the reaction MoO2Br2* + BH2* → MoO2Br* + BH2Br* on Mo(110)
functional: harmonic transition-state theory on r²SCAN+rVV10//rev-vdW-DF2
remark: the same calculation in rev-vdW-DF2 missed its lab check on barriers
base-10 logarithm of the per-site forward rate constant in s⁻¹ at 200 °C and unit coverages: 0.9
base-10 logarithm of the per-site forward rate constant in s⁻¹ at 300 °C and unit coverages: 3.0
base-10 logarithm of the per-site forward rate constant in s⁻¹ at 400 °C and unit coverages: 4.5
common logarithm of the rate constant of the back reaction in s⁻¹ per site, at 300 °C and unit coverages: 11.6

Langmuir–Hinshelwood step TaF* + H* → Ta* + HF* on Al-terminated Al3Ta(110)
functional: harmonic transition-state theory on RPBE//rev-vdW-DF2
remark: the saddle is only one stage's, and another may be higher; DFT didn't follow the whole path
base-10 logarithm of the per-site forward rate constant in s⁻¹ at 200 °C and unit coverages: -8.6
base-10 logarithm of the per-site forward rate constant in s⁻¹ at 300 °C and unit coverages: -4.7
base-10 logarithm of the per-site forward rate constant in s⁻¹ at 400 °C and unit coverages: -1.9
common logarithm of the rate constant of the back reaction in s⁻¹ per site, at 300 °C and unit coverages: 11.8

the reaction Ru(tmm)* → Ru* + tmm* on Ru(10-15), tmm: trimethylenemethane
functional: harmonic transition-state theory on r²SCAN+rVV10//rev-vdW-DF2
remark: the same calculation in rev-vdW-DF2 missed its lab check on barriers; the saddle is mainly another motion than the bond's breaking
log10(kf/s⁻¹) at 200 °C: 8.2
log10(kf/s⁻¹) at 300 °C: 9.0
log10(kf/s⁻¹) at 400 °C: 9.5
common logarithm of the rate constant of the back reaction in s⁻¹ per site, at 300 °C and unit coverages: 9.3

decomposition of adsorbed CHCC to adsorbed CH and adsorbed C2 on the Cu(111) surface
functional: harmonic transition-state theory on r²SCAN+rVV10//rev-vdW-DF2
remark: the same calculation in rev-vdW-DF2 missed its lab check on barriers
log10(kf/s⁻¹) at 200 °C: -5.2
log10(kf/s⁻¹) at 300 °C: -2.0
log10(kf/s⁻¹) at 400 °C: 0.2
common logarithm of the rate constant of the back reaction in s⁻¹ per site, at 300 °C and unit coverages: 6.1

the reaction CH2CHC* → CHCHC* + H* on Al-terminated θ-CuAl2(001)
functional: harmonic transition-state theory on RPBE//rev-vdW-DF2
log10(kf/s⁻¹) at 200 °C: -1.2
log10(kf/s⁻¹) at 300 °C: 1.3
log10(kf/s⁻¹) at 400 °C: 3.1
common logarithm of the rate constant of the back reaction in s⁻¹ per site, at 300 °C and unit coverages: 4.6

the reaction HCO* → CH* + O* on Mo/Si-terminated tetragonal MoSi2(110)
functional: harmonic transition-state theory on optB88-vdW//rev-vdW-DF2
remark: the same calculation in rev-vdW-DF2 missed its lab check on barriers
log10(kf/s⁻¹) at 200 °C: 9.3
log10(kf/s⁻¹) at 300 °C: 10.0
log10(kf/s⁻¹) at 400 °C: 10.5
common logarithm of the rate constant of the back reaction in s⁻¹ per site, at 300 °C and unit coverages: -3.1

NH* dissociation into H* + N* over Si-terminated IrSi(011) (axis order b < a < c)
functional: harmonic transition-state theory on optB88-vdW//rev-vdW-DF2
remark: the same calculation in rev-vdW-DF2 missed its lab check on barriers
log10(kf/s⁻¹) at 200 °C: -1.8
log10(kf/s⁻¹) at 300 °C: 0.8
log10(kf/s⁻¹) at 400 °C: 2.7
common logarithm of the rate constant of the back reaction in s⁻¹ per site, at 300 °C and unit coverages: 5.7

surface step CH3C(O)CC(CH3)O* + O* → CH3C(O)CC(CH2)O* + OH* on the (211) face of iridium
functional: harmonic transition-state theory on rev-vdW-DF2
remark: this method missed its lab check on barriers
base-10 logarithm of the per-site forward rate constant in s⁻¹ at 200 °C and unit coverages: -2.0
base-10 logarithm of the per-site forward rate constant in s⁻¹ at 300 °C and unit coverages: 0.4
base-10 logarithm of the per-site forward rate constant in s⁻¹ at 400 °C and unit coverages: 2.2
common logarithm of the rate constant of the back reaction in s⁻¹ per site, at 300 °C and unit coverages: 2.0

the reaction Ni(cyclo[C(CHCH3)CHCHCHCH])(EtCp)* → Ni(EtCp)* + cyclo[C(CHCH3)CHCHCHCH]* on Ni/Si-terminated NiSi(111)
functional: harmonic transition-state theory on r²SCAN+rVV10//rev-vdW-DF2
remark: the same calculation in rev-vdW-DF2 missed its lab check on barriers; the barrier may be far too high, as the path may not begin at the reactant's lowest pose
log10(kf/s⁻¹) at 200 °C: 7.1
log10(kf/s⁻¹) at 300 °C: 8.4
log10(kf/s⁻¹) at 400 °C: 9.3
common logarithm of the rate constant of the back reaction in s⁻¹ per site, at 300 °C and unit coverages: -2.7

fragmentation of surface-bound [Al(N(CH3)2)2(acac)] into Al(N(CH3)2)2 and acac adsorbates on the aluminum/scandium-terminated (111) facet of Al3Sc, acac: acetylacetonate
functional: harmonic transition-state theory on optB88-vdW//rev-vdW-DF2
remark: the same calculation in rev-vdW-DF2 missed its lab check on barriers; DFT didn't follow the whole path
log10(kf/s⁻¹) at 200 °C: 4.2
log10(kf/s⁻¹) at 300 °C: 5.8
log10(kf/s⁻¹) at 400 °C: 6.9
common logarithm of the rate constant of the back reaction in s⁻¹ per site, at 300 °C and unit coverages: 4.6
log10 of the reaction probability per gas-surface collision at 300 °C: 0.0

elementary step CH3NCH2* → CH2NCH2* + H* at the Al/Co-terminated (110) surface of CoAl
functional: harmonic transition-state theory on optB88-vdW//rev-vdW-DF2
remark: the same calculation in rev-vdW-DF2 missed its lab check on barriers
log10(kf/s⁻¹) at 200 °C: 5.7
log10(kf/s⁻¹) at 300 °C: 7.0
log10(kf/s⁻¹) at 400 °C: 7.9
common logarithm of the rate constant of the back reaction in s⁻¹ per site, at 300 °C and unit coverages: 5.5
log10 of the reaction probability per gas-surface collision at 300 °C: 0.0

the reaction C2H5* → CH3* + CH2* on Co/Si-terminated CoSi(100)
functional: harmonic transition-state theory on rev-vdW-DF2
remark: this method missed its lab check on barriers
log10(kf/s⁻¹) at 200 °C: -0.9
log10(kf/s⁻¹) at 300 °C: 1.5
log10(kf/s⁻¹) at 400 °C: 3.2
common logarithm of the rate constant of the back reaction in s⁻¹ per site, at 300 °C and unit coverages: 3.3